* amorphous InGaZnO4 of low density (4.75 g/cm³), O atom (bonded to 3 In at 2.06 to 2.12 Å), defect-free, quenched sample 1: LAK on r2SCAN geometries (remark: such values missed their lab check; a learned potential made the glass) ¹⁷O QCC (C_Q) 3.57 MHz
* zincblende Si0.5Ge0.5, Pd substituting for Si (Pd_Si), chemically ordered alloy, total spin moment of 1 μ_B in the +1 charge state and 0 μ_B in the 0 charge state: HISS (remark: the same atoms are lower as another defect; the spin is unsure) offset ΔQ of the potential energy curve minima for charge states +1 and 0 4.42 amu^½ Å, maximum atomic displacement between charge states +1 and 0 0.19 Å
* methylated amorphous SiO2 with 2.8 Si-CH3/nm² and 1.4 OH/nm² (model of SiOCH), reaction OctSH → C8H17S* + H* (by S-H scission, opening one of the surface's Si-O bonds; OctSH = 1-octanethiol), in-plane cell area 2.90 nm², pressure of the gas 10 Pa: transition-state theory on ωB97M-V//r2SCAN+rVV10 (remark: r2SCAN+rVV10 missed its lab check on sticking probabilities; one patch of a glass that a learned potential made; the slab may have a lower form) Arrhenius activation energy of the reaction from the adsorbed state at 250 °C 1.53 eV, log10 of the forward rate constant from the adsorbed state (s⁻¹) at 250 °C -2.3, log10(k_rev/s⁻¹) at 250 °C 1.7, log10 of the forward rate per site in s⁻¹ at 250 °C, ignoring the reverse reaction -9.0
* Ru (0001), bare, reaction Ru(EtCp)2 → C14H17Ru* + H* (by C-H scission; Ru(EtCp)2 = bis(ethylcyclopentadienyl)ruthenium) at a full inhibitor layer of diethyl disulfide (bound by Et2S2 → 2 C2H5S*; 2.5 per nm²), less one molecule per cell,, simulation cell cross-section 1.57 nm²: r2SCAN+rVV10 Bader atomic charge of the C atom taking part in the reaction, at the transition state -0.24 e, Bader atomic charge of the H atom taking part in the reaction, at the transition state -0.03 e
* amorphous HfO2 with 6.7 OH per nm², reaction C6H6N* + H* → aniline at a full inhibitor layer of aniline (bound by aniline + OH* → C6H6N* + H2O; 4.2 per nm²), 1.19 nm² cell: ωB97M-V//r2SCAN+rVV10 (remark: r2SCAN+rVV10 missed its lab check on layers' densities and losses; a higher saddle may lie on the way; an unconfirmed saddle; one patch of a glass that a learned potential made) barrier height 0.67 eV
* reaction Mo((CH3)3CN)(N(CH3)2)* → Mo((CH3)3CN)* + N(CH3)2* on Mo(111): rev-vdW-DF2 Mo–N distance in the transition state, breaking bond 3.83 Å, abs(ν_imag) at the TS, rigid slab 48 cm-1, net atomic Bader charges summed over the adsorbate in the transition state -1.18 e, ZPE correction to the forward barrier -0.03 eV
* a 2-atom Co cluster on Si(100)-(2×1), with one NH2 and one H on each dimer, and every NH2 on the same side of the row, lowest form found, including any reaction with the surface: r2SCAN+rVV10 (remark: this method missed its lab check; an atom lies within the surface; it reacts with the surface, and a lower structure may well be missing; the reference is hcp Co, though this method puts fcc lower) excess energy per atom relative to the bulk metal 1.19 eV